DFT results

PBEsol gives HfPd2Zn (P63/mmc, No. 194) a D(E) averaged from about 0.2 eV below to about 0.2 eV above EF of 0.508 states/eV per atom, a Hill shear modulus of 48.65 GPa, a Young's modulus (Voigt–Reuss–Hill average) of 132.9 GPa, a stiffness matrix element C11 of 237.9 GPa, a stiffness matrix element C12 of 138.5 GPa and a stiffness matrix element C13 of 116.9 GPa.